Calculated properties

Within ωB97M-V//ωB97X-D3(BJ), the gas-phase formation of HfH4 and CH3OH from HfH3(CH3O) and H2 by protonolysis (remark: this method missed its lab check on transition metals' reaction enthalpies) is found to have a 298 K reaction enthalpy of 214.4 kJ mol⁻¹, a ΔG of reaction at 100 °C and 1 bar of 206.9 kJ mol⁻¹, a ΔG of reaction at 200 °C and 1 bar of 204.7 kJ mol⁻¹, a ΔG of reaction at 300 °C and 1 bar of 202.8 kJ mol⁻¹ and a ΔG of reaction at 400 °C and 1 bar of 201.1 kJ mol⁻¹. Within ωB97M-V//ωB97X-D3(BJ), the ligand-exchange pathway from WOF4 + AlI3 to WOF3I + AlFI2 in the gas phase (remark: not checked against measurements) is found to have a 298 K reaction enthalpy of 7.8 kJ mol⁻¹, a ΔG of reaction at 100 °C and 1 bar of -1.6 kJ mol⁻¹, a ΔG of reaction at 200 °C and 1 bar of -4.4 kJ mol⁻¹, a ΔG of reaction at 300 °C and 1 bar of -7.2 kJ mol⁻¹ and a ΔG of reaction at 400 °C and 1 bar of -10.1 kJ mol⁻¹. Within CCSD(T)//ωB97X-D3(BJ), the gas-phase protolysis Sn(CH3)3(NH2) + NH3 → Sn(CH3)2(NH2)2 + CH4 is found to have a 298 K reaction enthalpy of -25.0 kJ mol⁻¹. the gas-phase protolysis RhCl3 + CH3CH2OH → Rh(CH3CH2O)Cl2 + HCl was studied in CCSD(T)//ωB97X-D3(BJ) (remark: the same calculation in ωB97M-V missed its lab check on transition metals' reaction enthalpies; a ground state's spin is unsure), where its 298 K reaction enthalpy equals -1.1 kJ mol⁻¹. Within RPBE//PBE0-D3(BJ), the gas-phase reaction CH3CH2NCH2 → C2H4 + CH2NH (remark: not checked against measurements) is found to have a ΔH_298K of reaction of 71.4 kJ mol⁻¹. Al(CH3CH(CH3)O)(CH3)2(g) + HBr(g) → Al(CH3)2Br(g) + CH3CH(CH3)OH(g) was studied in r2SCAN-D4//ωB97X-D3(BJ), where its 298 K reaction enthalpy equals -26.1 kJ mol⁻¹. Within r2SCAN-D4//ωB97X-D3(BJ), gas-phase silyl group transfer between RhCl3 and Si2Cl6 producing Rh(SiCl3)Cl2 and SiCl4 (remark: not checked against measurements; a ground state's spin is unsure) is found to have a 298 K reaction enthalpy of -165.1 kJ mol⁻¹. the gas-phase ligand exchange TaH3Cp2 + Al(CH3)3 → TaH3(CH3)Cp + Al(CH3)2Cp was studied in ωB97M-V//ωB97X-D3(BJ) (remark: not checked against measurements), where its 298 K reaction enthalpy equals 187.8 kJ mol⁻¹, its ΔG of reaction at 100 °C and 1 bar equals 174.8 kJ mol⁻¹, its ΔG of reaction at 200 °C and 1 bar equals 170.8 kJ mol⁻¹, its ΔG of reaction at 300 °C and 1 bar equals 166.7 kJ mol⁻¹ and its ΔG of reaction at 400 °C and 1 bar equals 162.5 kJ mol⁻¹. the gas-phase insertion reaction of SiF2 with SiH2I2 giving SiH2ISiF2I was studied in CCSD(T)//ωB97X-D3(BJ), where its 298 K reaction enthalpy equals -129.9 kJ mol⁻¹. Within CCSD(T)//ωB97X-D3(BJ), the gas-phase formation of Mo(OOH)Br3 and HBr from MoBr4 and H2O2 by protonolysis (remark: the same calculation in ωB97M-V missed its lab check on transition metals' reaction enthalpies) is found to have a 298 K reaction enthalpy of 3.6 kJ mol⁻¹. the gas-phase formation of Nb(OH)3Cl2 and HCl from Nb(OH)2Cl3 and H2O by protonolysis was studied in r2SCAN-D4//ωB97X-D3(BJ) (remark: the same calculation in ωB97M-V missed its lab check on transition metals' reaction enthalpies), where its 298 K reaction enthalpy equals 4.2 kJ mol⁻¹. Within CCSD(T)//ωB97X-D3(BJ), the gas-phase formation of Ga(CH3S)(CH3)2 and CH4 from Ga(CH3)3 and CH3SH by protonolysis is found to have a 298 K reaction enthalpy of -110.0 kJ mol⁻¹.